Calculated properties

crystal  space group  method  result
orthorhombic La$_4$Pd$_3$Ge  Pmm2  r²SCAN  ⟨V$_{Bader}$⟩(La) 23.9 Å3; ⟨V$_{Bader}$⟩(Pd) 28.2 Å3; ⟨V$_{Bader}$⟩(Ge) 29.0 Å3
rhombohedral RhIr$_2$Sn$_4$  R$\bar{3}$m  r²SCAN  ⟨V$_{Bader}$⟩(Rh) 19.4 Å3; ⟨V$_{Bader}$⟩(Ir) 23.1 Å3; ⟨V$_{Bader}$⟩(Sn) 19.1 Å3
trigonal Cs$_3$BiU$_2$S$_9$  P$\bar{3}$m1  r2SCAN+rVV10  ⟨V$_{Bader}$⟩(Cs) 34.9 Å3; ⟨V$_{Bader}$⟩(Bi) 21.1 Å3; ⟨V$_{Bader}$⟩(U) 17.5 Å3; ⟨V$_{Bader}$⟩(S) 30.0 Å3
Sr3Pt2Sb4  C2/m  r2SCAN+rVV10  ⟨V$_{Bader}$⟩(Sr) 19.8 Å3; ⟨V$_{Bader}$⟩(Pt) 28.1 Å3; ⟨V$_{Bader}$⟩(Sb) 32.6 Å3
monoclinic Ca$_3$Au$_3$In  C2/m  r²SCAN  ⟨V$_{Bader}$⟩(Ca) 15.1 Å3; ⟨V$_{Bader}$⟩(Au) 35.3 Å3; ⟨V$_{Bader}$⟩(In) 25.4 Å3
hexagonal LaNi$_4$Cu  P$\bar{6}$m2  r²SCAN  ⟨V$_{Bader}$⟩(La) 19.4 Å3; ⟨V$_{Bader}$⟩(Ni) 13.3 Å3; ⟨V$_{Bader}$⟩(Cu) 12.4 Å3
La2FeIn8  P4/mmm  r²SCAN  ⟨V$_{Bader}$⟩(La) 23.5 Å3; ⟨V$_{Bader}$⟩(Fe) 16.2 Å3; ⟨V$_{Bader}$⟩(In) 27.0 Å3
Mg2Al3CrS8  R-3m  r²SCAN  ⟨V$_{Bader}$⟩(Mg) 6.3 Å3; ⟨V$_{Bader}$⟩(Al) 4.7 Å3; ⟨V$_{Bader}$⟩(Cr) 9.9 Å3; ⟨V$_{Bader}$⟩(S) 28.4 Å3
hexagonal Tb$_5$Tl$_3$  P6$_3$/mcm  r²SCAN  ⟨V$_{Bader}$⟩(Tb) 23.1 Å3; ⟨V$_{Bader}$⟩(Tl) 39.7 Å3
rhombohedral La$_6$RuRh  R$\bar{3}$  r²SCAN  ⟨V$_{Bader}$⟩(La) 35.3 Å3; ⟨V$_{Bader}$⟩(Ru) 34.3 Å3; ⟨V$_{Bader}$⟩(Rh) 34.1 Å3
K2PbS2  P21/c  r2SCAN+rVV10  ⟨V$_{Bader}$⟩(K) 22.7 Å3; ⟨V$_{Bader}$⟩(Pb) 32.2 Å3; ⟨V$_{Bader}$⟩(S) 37.4 Å3
monoclinic C$_6$H$_8$K$_2$O$_8$  P2$_1$/c  r2SCAN+rVV10  ⟨V$_{Bader}$⟩(K) 19.2 Å3; ⟨V$_{Bader}$⟩(H) 3.7 Å3; ⟨V$_{Bader}$⟩(C) 5.4 Å3; ⟨V$_{Bader}$⟩(O) 15.5 Å3
hexagonal Sr$_6$Sn$_2$Ge  P$\bar{6}$2m  r²SCAN  ⟨V$_{Bader}$⟩(Sr) 24.3 Å3; ⟨V$_{Bader}$⟩(Sn) 64.2 Å3; ⟨V$_{Bader}$⟩(Ge) 57.8 Å3
orthorhombic copper germanium telluride (Cu$_2$GeTe$_3$)  Fdd2  r2SCAN+rVV10  ⟨V$_{Bader}$⟩(Cu) 16.7 Å3; ⟨V$_{Bader}$⟩(Ge) 21.4 Å3; ⟨V$_{Bader}$⟩(Te) 34.5 Å3
rhombohedral Cs$_2$Pa$_3$UO$_{12}$  R$\bar{3}$m  r²SCAN  ⟨V$_{Bader}$⟩(Cs) 42.5 Å3; ⟨V$_{Bader}$⟩(Pa) 15.8 Å3; ⟨V$_{Bader}$⟩(U) 14.2 Å3; ⟨V$_{Bader}$⟩(O) 17.8 Å3
orthorhombic Sr$_2$Ni$_2$Cu  Immm  r²SCAN  ⟨V$_{Bader}$⟩(Sr) 19.9 Å3; ⟨V$_{Bader}$⟩(Ni) 21.8 Å3; ⟨V$_{Bader}$⟩(Cu) 21.6 Å3
triclinic C$_4$H$_{10}$I$_3$NZr  P$\bar{1}$  r2SCAN+rVV10  ⟨V$_{Bader}$⟩(N) 12.6 Å3; ⟨V$_{Bader}$⟩(H) 7.0 Å3; ⟨V$_{Bader}$⟩(Zr) 14.0 Å3; ⟨V$_{Bader}$⟩(C) 9.0 Å3; ⟨V$_{Bader}$⟩(I) 47.3 Å3
NbPdAl  Cmcm  r²SCAN  ⟨V$_{Bader}$⟩(Nb) 15.8 Å3; ⟨V$_{Bader}$⟩(Pd) 21.8 Å3; ⟨V$_{Bader}$⟩(Al) 9.1 Å3
Co2Ni4Rh3  P-1  r²SCAN  ⟨V$_{Bader}$⟩(Co) 10.4 Å3; ⟨V$_{Bader}$⟩(Ni) 10.7 Å3; ⟨V$_{Bader}$⟩(Rh) 14.5 Å3
Ta2MoRh  P4/mmm  r²SCAN  ⟨V$_{Bader}$⟩(Ta) 14.6 Å3; ⟨V$_{Bader}$⟩(Mo) 17.1 Å3; ⟨V$_{Bader}$⟩(Rh) 18.9 Å3
orthorhombic Ca$_2$Pt$_4$Sn$_3$  Cmce  r²SCAN  ⟨V$_{Bader}$⟩(Ca) 13.5 Å3; ⟨V$_{Bader}$⟩(Pt) 24.9 Å3; ⟨V$_{Bader}$⟩(Sn) 19.4 Å3
rhombohedral potassium diiodoaurate(I) (KAuI$_2$)  R$\bar{3}$m  r2SCAN+rVV10  ⟨V$_{Bader}$⟩(K) 23.1 Å3; ⟨V$_{Bader}$⟩(Au) 37.9 Å3; ⟨V$_{Bader}$⟩(I) 54.4 Å3
hexagonal Ti$_3$MnPd$_2$Al$_3$  P$\bar{6}$2m  r²SCAN  ⟨V$_{Bader}$⟩(Ti) 11.0 Å3; ⟨V$_{Bader}$⟩(Mn) 18.3 Å3; ⟨V$_{Bader}$⟩(Pd) 24.0 Å3; ⟨V$_{Bader}$⟩(Al) 11.9 Å3
BaTa2O6  Pmma  r²SCAN  ⟨V$_{Bader}$⟩(Ba) 24.8 Å3; ⟨V$_{Bader}$⟩(Ta) 8.9 Å3; ⟨V$_{Bader}$⟩(O) 14.1 Å3